Simulation summary

rev-vdW-DF2 gives H on S's site in free-standing monolayer 2H-MoS2 a most stable charge with Fermi level in mid gap of 0.00 e.
r²SCAN+rVV10 gives Pt on Se's site in free-standing monolayer 2H-WSe2 a most stable charge with Fermi level in mid gap of 0.00 e.
HSE06 hybrid DFT predicts that tellurium adatom on a free-standing trigonal-prismatic (2H) WS2 monolayer has a most stable charge with Fermi level in mid gap of 0.00 e and an only stable charge of 0.00 e.
r²SCAN+rVV10 predicts that As on Se's site in free-standing monolayer 2H-MoSe2 has a most stable charge with Fermi level in mid gap of -1 e.
HSE06 hybrid DFT predicts that chromium atom replacing molybdenum in a free-standing 2H-MoTe2 monolayer has a most stable charge with Fermi level in mid gap of 0.00 e, a highest stable charge of 0.00 e and a lowest stable charge of -1 e.